compound  space group  case  functional  remark  boron-11 hyperfine tensor eigenvalue closest to zero [MHz]  principal ¹¹B hyperfine coupling constant with the second-largest absolute value [MHz]  boron-11 HFC principal value (largest in magnitude) [MHz]  core-polarization contribution to the ¹¹B isotropic hyperfine coupling constant [MHz]
h-BN  P63/mmc  N on B's site next to O on N's site, at the measured lattice, charge 0, spin 1/2, about Cs symmetry, nucleus: B with 3 N at 1.44 to 1.45 Å, 3.25 Å from the atom with the most spin  HSE06  in a test radical the isotropic part was over 25% off the all-electron value  -0.60  -0.76  1.16  -0.14